[PBEsol] NaIn2 (Cmcm): bulk resistivity at room temperature = 31.4 uOhm cm